DFT results

RPBE predicts that GaAlCo₂Ag₂O₆ (space group Pmm2, No. 25) (remark: not the ground state) has a net moment of 0.51 μB/atom.
rSCAN predicts that Li₂ReCl₆ (space group R3̄, No. 148) (remark: not the ground state) has a net moment of 0.33 μB/atom.
DFT-LDA predicts that Mn3Ru3In2C2 (space group P4mm) has a net moment of 0.61 μB/atom.
DFT (PBEsol) predicts that Ni₂PtFe (space group Pmm2, No. 25) has a net moment of 1.18 μB/atom.
PW91 gives B2 CoFe a net moment of 2.25 μB/atom. When it is measured, the saturation moment per atom is 2.42 μB (ordered alloy).
SCAN predicts that gamma′-Fe₄C (space group Pm3̄m, No. 221) (+2.4% axial strain in the [110] direction) has a net moment of 2.09 μB/atom.
DFT (PBEsol) gives Lu3Mn3Ga2Si (space group P-6) (-3% biaxial strain in the (0001) plane) a net moment of 0.82 μB/atom.
DFT (PBEsol) gives Ni₂Pd₃Co (space group Amm2, No. 38) ((001) plane strained biaxially by +1%) a net moment of 0.74 μB/atom.